AlNbCO (space group P3m1) | MACE-MPA-0 (machine-learned potential) (remark: without LO-TO splitting) | maximum zone-center phonon frequency (no LO-TO splitting) 716 cm⁻¹